Computed values

Crystal	System	Functional	Remark	Average E_seg per solute atom with respect to the preferred site in bulk Ru, negative if bound [eV]
70° asymmetric grain boundary (10 -6 -4 1)/(8 -6 -2 -9) containing H solute atoms in close-packed hexagonal Ru	lowest arrangement found, 1.99 solute atoms per nm²	r2SCAN	not checked against measurements	-0.41